At the evGW0 from r2SCAN level, F3H3O3Y2 (space group P-6) shows a least direct gap by evGW0 of 8.97 eV.

According to DFT-r2SCAN, KBeSb (space group P63/mmc) has a volume of 27.7 Å³ per atom.

According to r2SCAN+rVV10, intermetallic Fe2CoIr (space group Imm2) has a volume of 12.4 Å³ per atom.

At the DFT-HSE06 level, Ni3S4Se2 (space group P2_1/c) shows a calculated band gap of 1.67 eV.

According to r2SCAN+rVV10, Gd2O2Te (space group I4/mmm) has a shear modulus of 45 GPa and a Young's modulus of 114 GPa.

According to DFT-r2SCAN, zirconium cobalt arsenide (ZrCoAs) (space group Pnma) has a volume of 15.0 Å³ per atom.

At the r2SCAN+rVV10 level, C8FTl (space group P3) (treated as non-magnetic) shows a bulk modulus of 103 GPa.

At the DFT-PBE level, titanium beryllium silicide (TiBeSi) (space group P-6m2) shows a density of 3.69 g/cm³, an energy above competing phases of 5 meV/atom, a cohesive energy of 5.06 eV/atom and a states at Fermi level of 0.23 per eV per atom.

At the r2SCAN+rVV10 level, FNNb (space group Pmmn) shows a density of 5.53 g/cm³, an energy above competing phases of 139 meV/atom, a cohesive energy of 6.15 eV/atom and a states at Fermi level of 0.45 per eV per atom.

At the r2SCAN+U+rVV10 level, manganese indium vanadium iodide (MnIn2VI6) (space group P2_1/c) shows a density of 5.31 g/cm³.

At the DFT-r2SCAN level, intermetallic Mg7Au (space group C2/m) shows a formation energy of -0.15 eV per atom.

According to DFT-r2SCAN, Cs2GeO12Te3 (space group R-3m) has a net magnetic moment of 0.00 μB per atom.

According to r2SCAN+rVV10, intermetallic MnPdPt2 (space group P4/mmm) has a net magnetic moment of 1.18 μB per atom.

At the r2SCAN+rVV10 level, BaBiClO2 (space group P4/mmm) shows a formation energy of -2.16 eV per atom.

At the DFT-r2SCAN level, potassium ruthenium fluoride (KRuF5) (space group C2/m) shows a largest altermagnetic splitting of 0.03 eV, a mean altermagnetic splitting of 0.007 eV and a lead of the best altermagnetic order over the best other of 0.8 meV per magnetic atom.

At the DFT-PBE level, intermetallic Sr4PtBi2 (space group I-42d) shows a volume of 35.3 Å³ per atom.